Computed values

According to SevenNet-0 (machine-learned potential), a sheet of W3Se5S (remark: doubtful: the cell and its end members may not have kept one structure) has a ΔE_mix vs. isostructural 2D WS2 and 2D WSe2 of 1.871 meV per atom.
According to optB88-vdW, a sheet of W3Se4S2 (remark: doubtful: the cell and its end members may not have kept one structure) has a ΔE_mix vs. isostructural 2D WS2 and 2D WSe2 of -2.598 meV per atom.